Simulation summary

crystal & space group & case & theory & result \\
\hline
orthorhombic Mo$_{2}$VHfN$_{2}$ & Amm2 & in the TiVMo$_{2}$N$_{2}$ lattice & HSE06 & density of states N(E) averaged over approximately E$_{F}$ ± 0.2 eV 0.414 states/eV per atom \\
monoclinic Sn$_{2}$AgNi & P2$_{1}$/m & -4.5% axial strain in the [010] direction & HSE12 & density of states N(E) averaged over approximately E$_{F}$ ± 0.2 eV 0.255 states/eV per atom \\
cubic PbLu$_{3}$C & Pm$\bar{3}$m & - & LDA & density of states N(E) averaged over approximately E$_{F}$ ± 0.2 eV 0.399 states/eV per atom \\
monoclinic Au$_{2}$Ni & C2/m & external pressure of 16 GPa & PBEsol & density of states N(E) averaged over approximately E$_{F}$ ± 0.2 eV 0.754 states/eV per atom; near-E$_{F}$ spin polarization -25.34 %; largest on-site spin moment 0.193 Bohr magnetons \\